{"formula": "glassy germanium-arsenic-tellurium (20 at.% Ge, 41 at.% As and 39 at.% Te)", "xc": "r²SCAN with HSE06's shift", "remark": "a learned potential made the glass", "n at 1550 nm": 4.175}
{"formula": "glassy Ga16.9Ge6.8W6.8Si3.4O66.1", "xc": "DFT (r2SCAN)", "remark": "a learned potential made the glass", "zero-frequency dielectric constant": 9.12}
{"formula": "melt-quenched amorphous La₀.₉₅Hf₀.₀₅O₁.₂₁N₀.₂₁", "xc": "DFT (r2SCAN)", "remark": "a learned potential made the glass", "zero-frequency dielectric constant": 27.0}
{"formula": "glassy Si19.3Zr7.9B7.3O65.5", "xc": "r²SCAN with HSE06's shift", "remark": "a learned potential made the glass", "calculated E_g (Tauc) [eV]": 6.01, "n at 633 nm": 1.622}
{"formula": "glassy SiSe", "xc": "DFT (r2SCAN)", "remark": "a learned potential made the glass", "zero-frequency dielectric constant": 8.25}
{"formula": "glassy silicon-antimony-tellurium (15 at.% Si, 21 at.% Sb and 64 at.% Te)", "xc": "r²SCAN with HSE06's shift", "remark": "a learned potential made the glass; this method failed a lab check: Tauc gap, between like materials", "calculated E_g (Tauc) [eV]": 0.945}
{"formula": "glassy Si20.4K10.2Na6.1P4.1O59.2", "xc": "DFT (r2SCAN)", "remark": "a learned potential made the glass", "zero-frequency dielectric constant": 5.59}
{"formula": "glassy Si21.8Ca12.8Al8.1O34.3N22.9", "xc": "r²SCAN with HSE06's shift", "remark": "a learned potential made the glass", "calculated E_g (Tauc) [eV]": 5.12, "n at 633 nm": 1.802}
{"formula": "melt-quenched amorphous zirconium-molybdenum-boron (53 at.% Zr, 22 at.% Mo and 25 at.% B)", "xc": "DFT (r2SCAN)", "remark": "a learned potential made the glass", "ρ [g cm⁻³]": 6.944, "mean coordination": 11.6, "mean nearest-neighbour bond distance [Å]": 2.899, "formation energy [eV per atom]": -0.118}
{"formula": "amorphous Mo50Ni25P25", "xc": "DFT (r2SCAN)", "remark": "a learned potential made the glass", "ρ [g cm⁻³]": 8.598, "mean coordination": 11.8, "mean nearest-neighbour bond distance [Å]": 2.669, "formation energy [eV per atom]": -0.214}
{"formula": "glassy phosphorus-tellurium-selenium (5 at.% P, 49 at.% Te and 46 at.% Se)", "xc": "r²SCAN with HSE06's shift", "remark": "a learned potential made the glass; this method failed a lab check: Tauc gap, between like materials", "calculated E_g (Tauc) [eV]": 0.658}
{"formula": "glassy Zn23.1Ge7.7W7.7O61.5", "xc": "DFT (r2SCAN)", "remark": "a learned potential made the glass", "zero-frequency dielectric constant": 12.9}